First-principles data

orthorhombic CaIn2S4 in Fddd, no. 70
functional: r2SCAN+rVV10
modulus of elasticity in shear: 19 GPa
E-modulus: 51 GPa

tetragonal gamma-LiAlO2
functional: HSE
calculated band gap: 6.55 eV